At the r2SCAN level, intermetallic HfZrWMo3 (No. 160) shows a density of states within about 0.2 eV of the Fermi level of 0.471 states/eV per atom. According to PBEsol, vanadium palladium nickel silicide (V2PdNiSi2) (No. 160) has a density of states within about 0.2 eV of the Fermi level of 0.815 states/eV per atom, a spin polarisation near the Fermi level of -20.08 % and a largest spin moment on one atom of 0.655 μB. According to LDA (VWN), platinum palladium nickel silicide (PtPd3Ni2Si3) (No. 38) (uniaxial strain ∥ [100]: +2%) has a density of states within about 0.2 eV of the Fermi level of 0.227 states/eV per atom. According to WC, Sn3Ge2Si (P3m1) has a density of states within about 0.2 eV of the Fermi level of 0.150 states/eV per atom. At the PBEsol level, CrVO3 (R3c) (+0.5% biaxial strain in the (0001) plane) shows a density of states within about 0.2 eV of the Fermi level of 0.453 states/eV per atom, a spin polarisation near the Fermi level of -100 %, a largest spin moment on one atom of 1.961 μB, an energy relative to the unstrained cell of 0.362 meV/atom and a mean in-plane stress, positive in tension of 1.192 GPa. According to rev-vdW-DF2, intermetallic Li2Ga (No. 189) (remark: doubtful) has a density of states within about 0.2 eV of the Fermi level of 0.352 states/eV per atom. According to PBE, iridium gold zinc germanide (IrAuZn2Ge2) (No. 160) has a density of states within about 0.2 eV of the Fermi level of 0.402 states/eV per atom. At the PBEsol level, intermetallic Co2Pd (No. 164) shows a density of states within about 0.2 eV of the Fermi level of 0.851 states/eV per atom, a mean Fermi velocity of 3.796 10⁵ m/s, a spin polarisation near the Fermi level of -60.27 % and a largest spin moment on one atom of 1.761 μB. At the PBEsol level, intermetallic BeAu (No. 221) shows a density of states within about 0.2 eV of the Fermi level of 0.235 states/eV per atom and a mean Fermi velocity of 12.79 10⁵ m/s. According to PBEsol, A15 Mo3Al (-1.2% isotropic strain within the (001) plane) has a density of states within about 0.2 eV of the Fermi level of 0.408 states/eV per atom, an energy relative to the unstrained cell of 7.380 meV/atom and a mean in-plane stress, positive in tension of -6.556 GPa. According to r2SCAN, Heusler FeCo2In (No. 225) (at 9 GPa) (remark: doubtful) has a density of states within about 0.2 eV of the Fermi level of 0.418 states/eV per atom and a spin polarisation near the Fermi level of -20.46 %. According to WC, lead niobium titanium oxide (Pb2NbTiO6) (No. 123) has a density of states within about 0.2 eV of the Fermi level of 0.256 states/eV per atom. According to TPSS, intermetallic Ir7Ni (No. 12) (+2.4% isotropic strain within the (100) plane) has a density of states within about 0.2 eV of the Fermi level of 1.190 states/eV per atom, an energy relative to the unstrained cell of 34.70 meV/atom and a mean in-plane stress, positive in tension of 15.80 GPa. According to r2SCAN, SnSi4C3Ge2 (No. 160) has a density of states within about 0.2 eV of the Fermi level of 0.220 states/eV per atom. According to r2SCAN, rock-salt SnSb (Fm-3m) has a density of states within about 0.2 eV of the Fermi level of 0.376 states/eV per atom and a mean Fermi velocity of 14.67 10⁵ m/s. According to PBE, intermetallic Ni2In3 (No. 164) (-1% isotropic strain within the (0001) plane) has a density of states within about 0.2 eV of the Fermi level of 0.344 states/eV per atom and a mean in-plane stress, positive in tension of -1.966 GPa.